1. Pt2Mo-type MoNi₂: r2SCAN+rVV10 net spin moment 0.0 Bohr magnetons per atom
2. Y2In (Pnma), (102) surface: r2SCAN E_vac − EF 2.9 eV